DFT results

Calculations on an O atom (neighbours Ga at 1.87 Å (which has 4 O), Zn at 1.96 Å (4 O), In at 2.04 Å (5 O)) in amorphous InGaZnO4 with a low mass density of 5.24 g cm⁻³ (defect-free, melt-quenched sample 3) with r2SCAN ΔSCF (remark: not checked against measurements; a learned potential made the glass) yield an O 1s chemical shift in binding energy, referenced to the average of all O sites in the defect-free film of 0.01 eV.
With r2SCAN ΔSCF on r2SCAN+rVV10 geometries, we obtain for an O atom (in CH3Cl2HfO; bonded to C and Hf; accepting an H bond from O) of the adsorbed product of the step O-HfCl3* + MeOH → O-HfCl2(OMe)* + HCl (earlier: HfCl4 binds at O-H and loses Cl as HCl) on α-cristobalite SiO2 (101) with silanol number αOH = 4.9 nm⁻² (single silanols) (adsorbed at a surface density of 0.61 × 10¹⁴ per cm²) (remark: not checked against measurements; the product may have lower forms) an O 1s core-electron binding energy shift (ΔCEBE) relative to O bonded to H and C in an isolated methanol molecule of -1.67 eV, an initial-state part of the O 1s shift (relative to O bonded to H and C in gaseous MeOH) of 0.69 eV and a final-state (screening) part of the O 1s shift (relative to O bonded to H and C in gaseous MeOH) of -2.36 eV.